{"compound": "Rb3Ag2NiBr9", "space_group": "P-3m1", "method": "r²SCAN+U+rVV10", "enthalpy of formation [eV atom⁻¹]": -1.07}
{"compound": "Bi6Cr2O15", "space_group": "Ccc2", "method": "HSE06", "calculated E_g^dir [eV]": 3.49, "calculated band gap including spin-orbit coupling [eV]": 3.47, "calculated smallest same-k valence-to-conduction gap with SOC [eV]": 3.49}
{"compound": "orthorhombic NaInGeS4", "space_group": "Cmcm", "method": "r²SCAN+rVV10 shifted to the HSE06 gap", "calculated excess of the optical onset over the energy gap [eV]": 0.33, "photon energy at which the direct absorption coefficient reaches 10 μm⁻¹ [eV]": 4.18, "direct absorption coefficient at 589 nm [per μm]": 0.00, "ideal solar conversion efficiency of a 0.5 micron thick PV cell without phonon-assisted absorption [%]": 5.2}
{"compound": "Ca2Ag3Au", "space_group": "Cm", "method": "r²SCAN", "ratio of absorption cross-section to particle volume for a small sphere suspended in water at wavelengths of 400 to 700 nm [μm²/μm³]": 32, "ratio of absorption cross-section to particle volume for a small sphere suspended in water at wavelengths of 700 to 1350 nm [μm²/μm³]": 6.9}
{"compound": "triclinic C9H6EuN3O7", "space_group": "P-1", "method": "r²SCAN+rVV10", "shear elastic modulus [GPa]": 12.7, "modulus of elasticity [GPa]": 32.9, "Poisson's ratio": 0.30, "calculated density [g/cc]": 2.59, "K [GPa]": 20.9, "universal anisotropy index A^U": 4.1}
{"compound": "Cs2NaMoCl6 double perovskite", "space_group": "Fm-3m", "method": "r²SCAN+U+rVV10", "mean Mo spin moment together with the spin it induces in its surroundings [μB]": 3}
{"compound": "LaMgGe2", "space_group": "I41/amd", "method": "r²SCAN", "spectral reflectance R(λ) at 450 nm [%]": 49, "spectral reflectance R(λ) at 550 nm [%]": 52, "spectral reflectance R(λ) at 633 nm [%]": 52, "spectral reflectance R(λ) at 650 nm [%]": 52}
{"compound": "orthorhombic Re2O5(SO4)2", "space_group": "Pba2", "method": "r²SCAN+rVV10", "shortest S–O bond length [Å]": 1.41, "shortest Re–O bond length [Å]": 1.68}
{"compound": "rhombohedral Mg2IrGa3", "space_group": "R-3m", "method": "r²SCAN", "ratio of absorption cross-section to particle volume for a small sphere suspended in water at wavelengths of 400 to 700 nm [μm²/μm³]": 15, "ratio of absorption cross-section to particle volume for a small sphere suspended in water at wavelengths of 700 to 1350 nm [μm²/μm³]": 4.7}
{"compound": "monoclinic V2MnGa2", "space_group": "C2/m", "method": "r²SCAN", "enthalpy of formation [eV atom⁻¹]": -0.24}
{"compound": "orthorhombic Ca3LaP2N", "space_group": "Immm", "method": "r²SCAN with spin–orbit coupling", "hole-band spin splitting [meV]": 0.00, "spin-splitting coefficient α_VB [eV Å]": 0.00, "spin-orbit-induced spin splitting in the conduction band [meV]": 0.00, "spin-splitting strength α in the conduction band [eV Å]": 0.00}
{"compound": "triclinic RbPtH2Cl8", "space_group": "P-1", "method": "r²SCAN+rVV10 shifted to the HSE06 gap", "n (λ = 589 nm, E at 18° to b)": 1.41, "RI at 589 nm (21° from the c axis)": 1.99, "index of refraction at 12° to the a-axis for a wavelength of 589 nm": 2.59}
{"compound": "tetragonal Zr3Si", "space_group": "I4/mmm", "method": "r²SCAN", "Bader partial charge averaged over Zr sites [e]": 0.59, "Bader partial charge averaged over Si sites [e]": -1.76}
{"compound": "SrNi2Ge2", "space_group": "I4/mmm", "method": "r²SCAN", "density of states at the Fermi level [per eV per atom]": 0.59}
{"compound": "orthorhombic Ca2Al2Sn2O9", "space_group": "Pbcn", "method": "r²SCAN", "main component V_zz of the EFG tensor at Ca [×10²¹ V/m²]": -1.25, "electric field gradient asymmetry η at the calcium nucleus": 0.64, "modulus of the calcium nuclear quadrupole coupling e²Qq/h [MHz]": 1.24, "position of the highest-frequency peak in the calcium NQR spectrum [MHz]": 0.254, "main component V_zz of the EFG tensor at Al [×10²¹ V/m²]": -0.98, "electric field gradient asymmetry η at the aluminum nucleus": 0.54}
{"compound": "cubic Fe2RuGe", "space_group": "F-43m", "method": "r²SCAN", "interband imaginary permittivity ε″ at 0.5 eV": 28, "interband imaginary permittivity ε″ at 0.75 eV": 20, "interband imaginary permittivity ε″ at 1 eV": 21, "interband imaginary permittivity ε″ at 1.25 eV": 22, "interband imaginary permittivity ε″ at 1.5 eV": 16, "interband imaginary permittivity ε″ at 2 eV": 34}
{"compound": "orthorhombic ScGe", "space_group": "Cmcm", "method": "r²SCAN", "intraband plasma frequency [eV]": 3.45, "root-mean-square Fermi velocity [×10⁵ m/s]": 4.04, "ρ·λ [×10⁻¹⁶ Ω m²]": 18.8, "minimum plasma energy ħω_p [eV]": 2.75, "maximum plasma frequency [eV]": 4.24, "electrical resistivity times electron mean free path (ρ·λ) for transport along the best axis [×10⁻¹⁶ Ω m²]": 14.2}
{"compound": "ScInSn", "space_group": "Cmcm", "method": "r²SCAN", "shear elastic modulus [GPa]": 41.7, "modulus of elasticity [GPa]": 104, "Poisson's ratio": 0.25, "calculated density [g/cc]": 6.65, "K [GPa]": 67.3, "universal anisotropy index A^U": 0.52}
{"compound": "InSiSe3", "space_group": "C2/m", "method": "r²SCAN+rVV10 shifted to the HSE06 gap", "long-wavelength refractive index": 2.84, "optical permittivity ε_opt": 8.09, "refractive index at a wavelength of 589 nm": 3.21, "optical anisotropy Δn in the long-wavelength limit": 0.043, "birefringence Δn at 589 nm": 0.195, "photon energy at which the direct absorption coefficient reaches 1 μm⁻¹ [eV]": 1.71}
{"compound": "ScFe4Al8", "space_group": "I4/mmm", "method": "r²SCAN", "main component V_zz of the EFG tensor at Sc [×10²¹ V/m²]": 1.10, "electric field gradient asymmetry η at the scandium nucleus": 0.00, "modulus of the scandium nuclear quadrupole coupling e²Qq/h [MHz]": 5.85, "position of the highest-frequency peak in the scandium NQR spectrum [MHz]": 1.25, "main component V_zz of the EFG tensor at Fe [×10²¹ V/m²]": -2.49, "electric field gradient asymmetry η at the iron nucleus": 0.10}
{"compound": "tetragonal Sr2InBi5", "space_group": "I4/mmm", "method": "r²SCAN+rVV10", "bulk modulus B [GPa]": 45}
{"compound": "Pb3Bi2Te6", "space_group": "R-3m", "method": "r²SCAN+rVV10", "electron effective mass for density of states calculations [m0]": 0.40, "effective density of states at the conduction band edge at 300 K [cm⁻³]": 6.3e+18, "ΔE to next CB [eV]": 0.09, "effective mass of holes [m0]": 0.23, "m_h* (DOS) [m0]": 0.25, "valence-band effective DOS at 300 K [cm⁻³]": 3.2e+18}
{"compound": "hexagonal SrRh2Ir3", "space_group": "P6/mmm", "method": "r²SCAN", "density of states at the Fermi level with spin-orbit coupling [per eV per atom]": 1.23}
{"compound": "hexagonal U2PtAl3", "space_group": "P63/mmc", "method": "r²SCAN", "calculated band gap including spin-orbit coupling [eV]": 0.00}